Calculated properties

PBEsol+D3(BJ) run on CuGaCl₃Br (space group P1) finished: average electron effective mass = 0.47 m0
PET-OMat-S (machine-learned potential) run on RhCuAl₆ (space group P6̄m2) finished: elastic stiffness c11 = 130.3 GPa, elastic stiffness c12 = 134.2 GPa, elastic stiffness c13 = 55.34 GPa, elastic stiffness c33 = 189.5 GPa, elastic stiffness c44 = 23.07 GPa